Task: estimate the PBEsol result for ordered RbI1.5Br0.5 (C2/m).
Answer: average Rb-site bond length (6 nearest neighbors) 3.667 angstrom